{"compound": "Ge", "measured": "bulk modulus = 76.8 GPa", "method": "LDA", "bulk elastic modulus [GPa]": 72}